Ni2(TeO3)Cl2 (P21/m) was studied in r²SCAN+U, where its computed band gap equals 2.79 eV.
Within r2SCAN, Ca3Ag2Ge (P-3m1) is found to have a volume of 24.3 Å³/atom.
Within r2SCAN, NdNiSb2 (P4/nmm) is found to have a density of 7.85 g/cm³, an energy above competing phases of 43 meV/atom and a states at Fermi level of 0.58 per eV per atom.
YInTe2 (R-3m) was studied in HSE06 (remark: without LO-TO splitting), where its highest zone-center phonon equals 179 cm-1.
KZnP(11-23) (P6_3/mmc) was studied in r2SCAN, where its surface energy equals 0.55 J/m2.
Ba4N2Cl5(121) (Immm) was studied in r²SCAN+rVV10, where its surface energy equals 0.36 J/m2.
Within r2SCAN, Zr5AlSn2(001) (I4/mcm) is found to have a work function of 3.64 eV.
Rb2CdSnTe4 (I-42m) was studied in r2SCAN, where its formation energy equals -0.81 eV/atom.
Within r²SCAN+rVV10, Cs3HgI5 (Pbca) is found to have a static dielectric constant of 6.6.
Ba2LaRuO6 (C2/m) was studied in r2SCAN (remark: without LO-TO splitting), where its highest zone-center phonon equals 741 cm-1.
Within r2SCAN, Ti3O (P-31c) is found to have a formation energy of -1.52 eV/atom.
Sr4BiO7 (P2_1) was studied in Boltzmann equation in the hybrid HSE06 (remark: without scattering by spins), where its ratio of the lattice thermal conductivity in HSE06 at 300 K in the best direction to that in the worst equals 1.21, its lattice thermal conductivity in HSE06 at 300 K in the worst direction equals 1.50 W/(m K) and its mean lattice thermal conductivity at 300 K by the Boltzmann equation in HSE06 equals 1.67 W/(m K).